First-principles data

compound  space group  expt.  method  bulk modulus [GPa]
NiGa2  Fm-3m  -  r²SCAN  123
HfTi3C4  R-3m  -  GGA-PBEsol  260
RuSr₂₄Si₈O₇  P1̄  -  r2SCAN+rVV10  46
HfSc₂HgS₆  C2/m  -  r²SCAN  26
Ba₂LiB₅O₁₀  P2₁/m  -  r²SCAN  77
SrHfZn3  R-3m  -  r2SCAN+rVV10  49
CZSiS  C2/m  -  r2SCAN+rVV10  53
In₇Pd₁₆Lu₆  Fm3̄m  -  r²SCAN  120
SnHgSCl₂  Cmcm  -  r²SCAN  34
Ir2Ga  P2/m  -  r²SCAN  285
YLuGd₂Si₂O₁₀  P1̄  -  r²SCAN  145
HfScMgN₃  P3₁12  -  r²SCAN  208
AlGaNi₂  Fm3̄m  -  r²SCAN  179
barium monotelluride  P6₃/mmc  BaTe (Fm-3m): bulk modulus 29.4 GPa (high-pressure x-ray diffraction)  r2SCAN+rVV10  32
HfThCu₇Ba₁₆Te₇O₄₈  P4/mmm  -  r2SCAN+U  123
V₂CuAg₅O₈  P1  -  r²SCAN  71
Cu₅Bi₅Pb₄SrO₁₀Se₅  P4/n  -  r2SCAN+rVV10  53
Cs₃AsO  Cm  -  r²SCAN  14
wurtzite-derived orthorhombic zinc tin nitride  Pna2₁  -  GGA-PBEsol  148
Bi₄La₂O₉  C2  -  r2SCAN+rVV10  87
ZrTiZn4  F-43m  -  r²SCAN  116
La₃₂CTe₂₃  I4̄  -  r²SCAN  58
KCuO2  Cmcm  -  r2SCAN+U  41
Ba₂LiKGe₄Te  P4̄2m  -  r2SCAN+rVV10  27